Computed values

According to PBEsol, La4 Mg1 Pd1 in F-43m has a K0 of 43 GPa.